* the intermediate in the aqueous cleavage of the Si-C bond of Si(OH)3-CH3 (a cluster model of a low-k organosilicate) by F⁻, no further explicit waters, etchant at 1 mol/L, associative path; at this point: adduct: B3LYP-D4/C-PCM Si–C distance to the leaving group 1.881 Å, internuclear separation R(Si–F) of the new bond 1.829 Å, ∠(new ligand–central atom–leaving group) 89 °